Calculated properties

[r²SCAN] Zr2SbON3 (space group P-3m1): volume = 17.6 Å³ per atom
[r²SCAN] Y2ScBi2Te(10-10) (space group P6_3/mmc): surface energy = 0.69 J/m²
[r²SCAN+rVV10] CrFe3As3 (space group Cm): formation energy = -0.13 eV per atom
[HSE06] ReN2 (space group P2_1/c): theoretical band gap = 0.17 eV
[r²SCAN] Mn4PbAs2 (space group R-3m): bulk modulus = 52 GPa
[r²SCAN] Nb4V3Mn11(10-12) (space group P-3m1): surface energy = 2.29 J/m²
[r²SCAN] Heusler Pd2TiSn(110): surface energy = 1.35 J/m²
[r²SCAN] Ru2IrO5 (space group P4/m): theoretical band gap = 0.00 eV
[r²SCAN+rVV10] CaAuAs(10-11) (space group P6_3/mmc): work function = 3.05 eV
[r²SCAN+rVV10] Pt3P7 (space group Pc): formation energy = -0.70 eV per atom
[r²SCAN+U] Fe2Ti2O7 (space group C2/c): density = 4.72 g/cm³
[r²SCAN+U+rVV10] Rb7Mn2I11 (space group P1): bulk modulus = 11 GPa
[r²SCAN+U] Mg3VO4 (space group R-3m): bulk modulus = 171 GPa
[r²SCAN+rVV10] IrSF (space group Pmn2_1): formation energy = -0.90 eV per atom
[r²SCAN] ZrTi3CrMn3Fe4 (space group R3m): volume = 14.0 Å³ per atom
[r²SCAN] GeRuO4 (space group P2_1/c): theoretical band gap = 0.79 eV